## LaYIn (I4mm)
r2SCAN meta-GGA results
interband ε2 (3 eV): 11
interband ε2 (5 eV): 5.6